Calculated properties

DFT-PBEsol run on (-111) facet of monoclinic HfO2 hydroxylated to 2.3 terminal and 2.3 bridging OH sites per nm², band of the bend of OH bonded to two Hf (mixed with the antisymmetric Hf-O stretch of O bonded to three Hf; the 3rd highest in wavenumber of 4 such; one mode per cell) at the reacting site after the step O-HfCl3* + H2O → O-HfCl2(OH)* + HCl (earlier: HfCl4 binds at O-H and loses Cl as HCl), in-plane cell area of 1.3 nm² (remark: not checked against measurements; the product may have lower forms; rough, from few k-points) finished: in-plane IR intensity per cell (x + y) = 360 km/mol
DFT (r2SCAN) run on an O vacancy with added F near the interface of Al2O3 on In-terminated InAs(001), 0.4 Å into the amorphous Al2O3 from interface 1, the upper cation-terminated (001) face of InAs against Al2O3 (remark: one site in one model; includes a wider rearrangement of the stack; not checked against measurements) finished: E_bind of F (isolated-atom reference, positive = stable against loss of the atom), same charge +1 with and without the atom = 6.30 eV
hybrid DFT (HSE06) run on β-Ga2O3 in C2/m, Fe on Ga's site next to Li on Ga's site, in its lowest form at each charge (remark: its two charges lie on unlike sites or axes; not checked against measurements) finished: transition level ε(2-/1-) measured from the VBM = 1.77 eV, ∂(ε(-1/-2) − E_VBM)/∂P = 33 meV/GPa, ∂(E_CBM − ε(-1/-2))/∂P = 13 meV/GPa
a mean-field microkinetic model on rev-vdW-DF2 (worse than guessing on published processes) run on thermal atomic layer deposition of Co on Co(0001) from Co(CO)3(NO) and CH3OH, with Co(CO)3(NO) dosed first, doses: 10 Pa for 2 s then 100 Pa for 10 s, with 5 s purges (remark: this model missed its lab check; may miss an oxide, with no Hubbard U; the model has no sink for the precursor's carbon, so any that stays limits growth; unlimited, CVD-like growth from an endless supply of gas, with solid CoN (which is unstable to its elements at 300 °C, and so stands for an impure film) favoured) finished: net Co growth per cycle at 300 °C = 28 atoms/nm², net Co growth per cycle at 400 °C = 1500 atoms/nm²
hybrid DFT (HSE06) run on indium gallium zinc oxide (InGaZnO4) in P2/m, N–N complex (N_{O}–N_{O}), Ga and Zn ordered in rows, charge -1, spin 1/2, on the O site with 2 Ga and 2 Zn at a mean 2.03 Å and the O site with 2 Ga and 2 Zn at a mean 2.03 Å, about C1 symmetry, nucleus: Zn with 1 N at 1.98 Å and 3 O at 1.98 to 2.01 Å, 1.98 Å from the atom with the most spin (remark: the isotropic part lacks core polarization) finished: isotropic part of the zinc-67 hyperfine coupling = -23.8 MHz, ⁶⁷Zn anisotropic hyperfine constant b (A∥ = a + 2b) = -1.37 MHz
r2SCAN on HSE06 geometries run on cubic yttrium sesquioxide, Ca–Hf complex (Ca_{Y}–Hf_{Y}), charge +1, spin 1/2, on the Y site with 6 O at a mean 2.28 Å and the Y site with 6 O at a mean 2.28 Å, about C1 symmetry, nucleus: Hf with 6 O at 2.06 to 2.21 Å, part of the defect, 5.6 Å from the atom with the most spin finished: net spin within the atom's Voronoi cell = 0.000 electrons
rev-vdW-DF2 run on the reaction Cu(dmap)2* → Cu(dmap)* + dmap* on Al-terminated θ-CuAl2(001) precovered with 5.5 C2H5 per nm², 1.83 nm² cell, dmap: 1-dimethylamino-2-propoxide (remark: this method missed its lab check on clean surfaces' barriers; the surface itself rearranges; the layer rearranges into a higher form than its reference, and a lower one may exist; an adsorbed state may be short-lived; it may split as it lands) finished: forward activation barrier from the adsorbed reactant = 0.54 eV
hybrid DFT (HSE06) run on O vacancy with added F near the interface of SiO2 on the polar faces of 4H-SiC (model 3), 0.8 Å into a-SiO2 from interface 1 (a-SiO2 on Si-face (0001) 4H-SiC) (remark: one site in one model; the carrier is trapped on other atoms nearby; the passivant doesn't stay bonded at the defect; not checked against measurements) finished: E_bind of F (isolated-atom reference, positive = stable against loss of the atom), same charge -1 with and without the atom = 5.54 eV
DFT (r2SCAN) run on Zn-site-doped InGaZnO4 (R3m, Y/(Y + Zn) = 6.25 at.%, N_Y = 7.7×10²⁰ cm⁻³), crystalline, Ga and Zn in distinct layers, ordered neutral dopants, lattice constants fixed at pristine r2SCAN values, SOC neglected (remark: not checked against measurements) finished: ΔEV on doping (host-core aligned) = -0.079 eV, Bloch spectral weight of the VB edge = 86 %, yttrium character of the valence band edge = 0.3 %, CBM shift upon doping, with host-core alignment = 0.005 eV, band-unfolding weight of the CBM state = 98 %, CBM weight on Y = 0.7 %
DFT (r2SCAN) run on Co at the Σ9 (114)[1-10] symmetric tilt boundary in face-centred cubic Rh, substitutional at Rh site, 3.26 solute atoms/nm² finished: minimum Co-Rh distance = 2.49 angstrom, minimum Co-Co internuclear distance = 2.69 angstrom, Bader charge on the cobalt solute = 0.41 e, Δδn (normal expansion, relative to clean GB) = -0.05 angstrom, magnetic moment of the Co solute = 2.14 Bohr magnetons
DD-r2SCAN run on wurtzite zinc monoxide in P63mc, Cu–vacancy complex (Cu_{Zn}–Va_{O}), overall spin moment 0 μB when the defect charge is +1, 1 μB when it is 0 (remark: one charge is never the lowest (negative U)) finished: transition level ε(0/1+) measured from the VBM = 2.54 eV, transition level ε(0/1+) measured down from the CBM = 0.81 eV
HSE06 on r2SCAN geometries run on a-InZnO (In:Zn = 1:1), In atom (bonded to 5 O; to 6 O without the defect; 3.79 Å from the defect) at an O vacancy (charge +2; the missing O was bonded to 1 In and 2 Zn; nearest metals Zn at 2.1 Å, Zn at 2.1 Å, In at 2.5 Å, In at 3.4 Å and Zn at 3.5 Å) (remark: such values missed their lab check, which had only other elements; a learned potential made the glass) finished: quadrupole coupling constant C_Q of ¹¹⁵In = 188 MHz